Computed values

[DFT-HSE06] diamond cubic Si, Ga on a lattice site paired with S on a lattice site, charge 0, spin 1/2, about C3v symmetry, nucleus: Si with 3 Si at 2.35 Å and 1 S at 2.39 Å, with the most spin, mean of 3 alike (remark: probably depends on the cell's size; the isotropic part lacks core polarization): isotropic hyperfine constant a(²⁹Si) = -31.8 MHz, ²⁹Si anisotropic hyperfine parameter b (with A∥ = a + 2b) = -11.1 MHz